crystal & system & method & remark & result \\
\hline
subsurface interstitial H under the Cu(111) surface & 2.0 H atoms/nm², most stable site 2.15 to 4.3 Å deep & BEEF-vdW on rescaled rev-vdW-DF2 geometries & the same calculation in rev-vdW-DF2 missed its lab check on pure metals & absorption energy (H taken from gaseous ½ H2, negative if exothermic) 0.67 eV; energy relative to H on the surface 0.68 eV \\
intermediate minimum on the potential energy surface for the gas-phase ligand exchange MoOCl4 + AlI3 → MoOCl3I + AlClI2 & 2S+1 = 1, both reactant-side and product-side bonds present & ωB97M-V//ωB97X-D3(BJ) & not checked against measurements & enthalpy at 298 K relative to the separated reactants -71.7 kJ/mol \\